First-principles data

reaction Ru(CH3)Cp(CO)2* → Ru(CH3)(CO)2* + (Cp)* on Ru(0001) precovered with 7.5 CO per nm², simulation cell of 1.59 nm² in the surface plane by optB88-vdW//rev-vdW-DF2 (remark: the same calculation in rev-vdW-DF2 missed its lab check on clean surfaces' barriers; the barrier may be too high, as the path starts above the reactants' lowest state; the path may rise further; only an estimate, as no saddle converged) => activation barrier from the adsorbed reactant 1.29 eV, energy of the transition state relative to the gas-phase reactant -0.93 eV
the reaction cyclo[CH2CHCHCHCHCH]* → C6H6* + H* on Al/Ru-terminated RuAl(110) by r²SCAN+rVV10//rev-vdW-DF2 (remark: the same calculation in rev-vdW-DF2 missed its lab check; the slab's lower magnetic state isn't used) => activation barrier from the adsorbed reactant 0.65 eV